{"compound": "ordered Ge0.8Sn0.2Se", "space_group": "R-3m, #166", "method": "DFT-PBEsol", "volume [Å³/atom]": 23.2}
{"compound": "Na2FeO3", "space_group": "Cmc2_1, #36", "system": "under biaxial strain of -0.5% in the (001) plane", "method": "SevenNet-0 (machine-learned potential)", "volume [Å³/atom]": 14.7}